methylated amorphous SiO2 (a model of SiOCH), with 2.8 Si-CH3 and 1.4 OH per nm², reaction OH* + imidazole → N2C3H3* + H2O, 1.45 nm² cell, gas at 10 Pa by transition-state theory on HSE06-D3(BJ)//r2SCAN+rVV10 (remark: not checked against measurements; one patch of a glass that a learned potential made; the slab may have a lower form) → Arrhenius activation energy of desorption of the gaseous product (250 °C) 0.39 eV, log10 of the rate constant of desorption of the gaseous product in s⁻¹ (250 °C) 11.3
β-Si3N4(0001) with 6.0 × 10¹⁴ cm⁻² OH and 6.0 × 10¹⁴ cm⁻² NH, reaction O-H* + HfI4 → O-HfI3* + HI, cell footprint 1.50 nm², gas pressure set to 10 Pa by transition-state theory on ωB97M-V//r2SCAN+rVV10 (remark: not checked against measurements; the slab has a lower form) → Arrhenius activation energy of desorption of the gaseous product (250 °C) 0.36 eV, log10 of the rate constant of desorption of the gaseous product in s⁻¹ (250 °C) 11.2
amorphous Al2O3 film surface with an areal OH density of 7.2/nm², reaction O-H* + Hf(MeCp)2Me(OMe) → O-Hf(MeCp)2(OMe)* + CH4 (Hf(MeCp)2Me(OMe) = methoxo(methyl)bis(methylcyclopentadienyl)hafnium), cell footprint 2.22 nm², gas pressure set to 10 Pa by transition-state theory on r2SCAN+rVV10 (remark: not checked against measurements; one patch of a glass that a learned potential made; the slab has a lower form) → Arrhenius activation energy of desorption of the gaseous product (250 °C) 0.16 eV, log10 of the prefactor of desorption of the gaseous product in s⁻¹ (250 °C) 13.6, log10 of the rate constant of desorption of the gaseous product in s⁻¹ (250 °C) 12.1
amorphous HfO2 with 6.7 OH per nm², reaction O-H* + Ru(EtCp)2 → O-Ru(EtCp)* + EtCpH (Ru(EtCp)2 = bis(ethylcyclopentadienyl)ruthenium) at a full inhibitor layer of butanethiol (bound by BuSH + OH* → C4H9S* + H2O; 3.3 per nm²), less one molecule per cell,, 1.19 nm² cell, gas at 10 Pa by transition-state theory on rev-vdW-DF2//r2SCAN+rVV10 (remark: not checked against measurements; one patch of a glass that a learned potential made; with estimated vibrations) → Arrhenius activation energy of desorption of the gaseous product (250 °C) 1.54 eV, log10 of the rate constant of desorption of the gaseous product in s⁻¹ (250 °C) 3.8
amorphous TiO2 with 4.1 OH per nm², reaction [C4H11O3P]* + Ru(tmm)(CO)3 → [C4H11O3P]Ru(tmm)(CO)2* + CO (Ru(tmm)(CO)3 = tricarbonyl(trimethylenemethane)ruthenium) at a full inhibitor layer of butylphosphonic acid (bound by BuPO3H2 + OH* → PC4H10O3* + H2O; 3.4 per nm²), 1.46 nm² cell, gas at 10 Pa by transition-state theory on rev-vdW-DF2//r2SCAN+rVV10 (remark: not checked against measurements; one patch of a glass that a learned potential made; the separated products may be too high; with estimated vibrations) → Arrhenius activation energy of desorption of the gaseous product (250 °C) 0.18 eV, log10 of the rate constant of desorption of the gaseous product in s⁻¹ (250 °C) 12.6
amorphous Ta2O5 film surface with an areal OH density of 4.7/nm², reaction O-H* + Ru(EtCp)2 → O-Ru(EtCp)* + EtCpH (Ru(EtCp)2 = bis(ethylcyclopentadienyl)ruthenium), cell footprint 1.27 nm², gas pressure set to 10 Pa by transition-state theory on ωB97M-V//r2SCAN+rVV10 (remark: not checked against measurements; one patch of a glass that a learned potential made; the slab has a lower form) → Arrhenius activation energy of desorption of the gaseous product (250 °C) 0.85 eV, log10 of the rate constant of desorption of the gaseous product in s⁻¹ (250 °C) 11.4
bare TiN(100), reaction [C5H7O2]* + Mo(C6H6)2 → [C5H7O2]Mo(C6H6)* + C6H6 at a full inhibitor layer of acetylacetone (enol) (bound by Hacac → C5H7O2* + ½ H2; 3.4 per nm²), less one molecule per cell,, 1.78 nm² cell, gas at 10 Pa by transition-state theory on rev-vdW-DF2//r2SCAN+rVV10 (remark: not checked against measurements; with estimated vibrations) → Arrhenius activation energy of desorption of the gaseous product (250 °C) 0.30 eV, log10 of the rate constant of desorption of the gaseous product in s⁻¹ (250 °C) 12.9